According to DFT (r2SCAN), Pd2Ta (No. 71) (for T = 600 K) has a median mean free path of heat-carrying phonons of 6.9 nm, a median speed of heat-carrying phonons of 2.2 km s⁻¹ and a κ-weighted median phonon relaxation time of 3.4 ps. At the DFT (r2SCAN) level, Cu3Se2Te2V (No. 35) (for T = 300 K) shows a median mean free path of heat-carrying phonons of 97 nm, a median speed of heat-carrying phonons of 1.7 km s⁻¹ and a κ-weighted median phonon relaxation time of 47 ps. According to DFT (r2SCAN), CuPdTeO6 (C2/c) (at 300 K) has a median mean free path of heat-carrying phonons of 43 nm, a median speed of heat-carrying phonons of 3.2 km s⁻¹ and a κ-weighted median phonon relaxation time of 13 ps. According to r2SCAN+U, Nb2NiO6 (No. 150) (for T = 600 K) has a median mean free path of heat-carrying phonons of 14 nm, a median speed of heat-carrying phonons of 3.4 km s⁻¹ and a κ-weighted median phonon relaxation time of 3.7 ps.